First-principles data

transition-state theory on rev-vdW-DF2//r2SCAN+rVV10 run on amorphous SiO2 with 4.1 F per nm², reaction RuO4 → RuO4 (which only trades O with the surface, and is left with no bond to it), 1.45 nm² cell, gas at 10 Pa (remark: this method missed its lab check on sticking probabilities; a product has no bond to the surface, and might desorb; one patch of a glass that a learned potential made; other bonds change too; the slab has a lower form; with estimated vibrations) finished: log10 of net reaction events per site per second at 150 °C, disregarding competing reactions = -23.2, log10 of net reaction events per site per second at 250 °C, disregarding competing reactions = -18.8, log10 of net reaction events per site per second at 350 °C, disregarding competing reactions = -15.8, log10 of net reaction events per site per second at 450 °C, disregarding competing reactions = -13.6